Simulation summary

Compound & Symmetry & System & Functional & Result \\
\hline
BeGeN$_2$ & Pmc2$_1$ & carriers: holes & full matrix elements in PBEsol, on HSE06's bands & hole mobility calculated with full matrix elements 140 cm²/(V s) \\
VSi$_2$ & F222 & (3 1 3) facet & r2SCAN meta-GGA & E$_{surf}$ 2.04 J/m^2 \\
RhO2 & I4/m & - & r²SCAN+rVV10 & cell volume per atom 12.8 Å³/atom \\
ZnGeN$_2$ & Pmc2$_1$ & temperature: 300, grain: 20 & r2SCAN meta-GGA & largest eigenvalue of κ$_{lat}$ (r2SCAN, phonon BTE, T = 300 K) 84.13 W m⁻¹ K⁻¹; κ$_L$ (avg., isotopically pure, 300 K, r2SCAN-BTE) 80.44 W m⁻¹ K⁻¹; four-phonon scattering rate of heat-carrying phonons normalized to their total rate at 300 K (Boltzmann equation, r2SCAN functional) 4.0 %; phonon mean-free-path at a normalised accumulated thermal conductivity of 0.5 at 300 K (Peierls–Boltzmann equation, r²SCAN) 413.9 nm; κ$_L$ along a at 300 K (BTE, r2SCAN) 84.13 W m⁻¹ K⁻¹; b-axis κ$_l$ at T = 300 K obtained by solving the BTE with the r²SCAN functional 59.83 W m⁻¹ K⁻¹ \\
NiTeSe & Pnma & start: r²SCAN & G₀W₀@r²SCAN & τ$_e$ at 2 eV (G₀W₀) 3.9 fs; G0W0 electron inelastic mean free path at 2 eV 1.4 nm; τ$_h$ at 2 eV (G₀W₀) 5.6 fs; inelastic scattering length of holes at 2 eV in the G0W0 approximation 0.8 nm; G0W0 electron inelastic mean free path at 5 eV 2.3 nm \\
HgZn$_2$Sb$_3$ & P2$_1$/c & - & r2SCAN meta-GGA & cell volume per atom 27.5 Å³/atom \\
MgTi$_3$N$_4$ & Pm$\bar{3}$m & - & r²SCAN, from the Fermi surface & directionally averaged Drude plasma energy 5.58 eV \\
W$_2$RuB$_{12}$ & Immm & - & SCAN & cell volume per atom 8.4 Å³/atom \\
ordered Hf$_{0.5}$Ti$_{0.5}$O$_2$ & P2/c & ISPIN = 1 & r2SCAN meta-GGA & cell volume per atom 10.4 Å³/atom \\
BaMn$_2$Sn$_2$ & I4/mmm & - & r2SCAN meta-GGA & heat of formation -0.44 eV per atom \\
W2TeSeS2 & Pm & - & r2SCAN meta-GGA & optical dielectric constant calculated with r2SCAN 11.74 \\
Pb$_2$HfTiO$_6$ & P4mm & - & r2SCAN meta-GGA & net magnetic moment μ 0.00 μ_B/atom \\
Na$_2$AuP & Cmcm & - & r2SCAN meta-GGA & cell volume per atom 21.3 Å³/atom \\
PbSn$_3$Se$_4$ & P2$_1$/m & temperature: 900, bands: hse06, carriers: electrons, doping: 19 & AMSET without the carriers' screening of phonons (r²SCAN's bands fitted to HSE06's, with spin-orbit coupling) & Seebeck coefficient calculated with AMSET at 900 K and an electron concentration of 10¹⁹ cm⁻³ -423 μV/K; AMSET-calculated power factor (PF) at 900 K, maximised over electron concentration 35.0 μW/(cm K²); maximum n-type power factor along the best axis at 900 K (AMSET) 80.8 μW/(cm K²); n-type power factor anisotropy at 900 K (AMSET, best-axis peak over worst-axis value at the same doping) 7.4; peak dimensionless figure of merit for electron carriers at 900 K with an assumed phonon thermal conductivity κ$_{ph}$ 1.39 \\
SnONH & Pnma & - & HSE06+D3 & cell volume per atom 10.0 Å³/atom \\
Sc5N4H & I4/m & - & r2SCAN meta-GGA & elastic shear modulus 124 GPa; Young's modulus 300 GPa \\